Calculated properties

Q: What does DFT-r2SCAN give for a (100) slab of cubic Laves phase ErAl2?
A: The surface energy is 1.54 J/m².

Q: What does DFT-r2SCAN give for a (11-21) slab of hexagonal La3Pd2Cu3 (P-62m)?
A: The surface energy is 0.83 J/m².